DFT results

tetragonal MgRh3In2 (#123)
functional: PET-MAD-S 1.6 (machine-learned potential)
lowest zone-centre optic mode frequency (negative when imaginary): 86.44 cm⁻¹

tetragonal CoNi4 (#87)
functional: MACE-MPA-0 (machine-learned potential)
lowest zone-centre optic mode frequency (negative when imaginary): 179.5 cm⁻¹

tetragonal SrMoNiP2 (#119)
functional: PET-OMat-S (machine-learned potential)
lowest zone-centre optic mode frequency (negative when imaginary): 93.09 cm⁻¹

BaTeI (Immm)
functional: SevenNet-0 (machine-learned potential)
lowest zone-centre optic mode frequency (negative when imaginary): 34.53 cm⁻¹

tetragonal K2NaSbO4 (#82)
functional: DFT (PBEsol)
lowest zone-centre optic mode frequency (negative when imaginary): 39.02 cm⁻¹

rhombohedral Ti2TaMo2 (#166)
functional: MACE-MPA-0 (machine-learned potential)
lowest zone-centre optic mode frequency (negative when imaginary): 134.0 cm⁻¹

monoclinic WSnS2Se2 (#8)
functional: rVV10
lowest zone-centre optic mode frequency (negative when imaginary): 44.52 cm⁻¹

tetragonal ScTi4In5 (#123)
functional: DFT (PBEsol)
lowest zone-centre optic mode frequency (negative when imaginary): 50.63 cm⁻¹